Compound, Symmetry, System, Functional, Remark, "Shortest Ir–Te separation, defect charge -1 [Å]", "Ir off-site displacement, q = -1 [Å]"
2H-MoTe2, P63/mmc, Ir on Mo's site, r2SCAN+rVV10, this charge state isn't settled, 2.64, 0.29